Calculated properties

We ran r2SCAN meta-GGA on YTlSe2 (P63/mmc) (-1% biaxial strain in the (0001) plane) and found that its volume per atom is 28.8 A^3/atom.
We ran HSE06 hybrid DFT on trigonal Ru₂CuAl₆ (P3̄m1, no. 164) and found that its density of electronic states g(E) within roughly 0.2 eV on either side of the Fermi level is 0.351 states/eV per atom.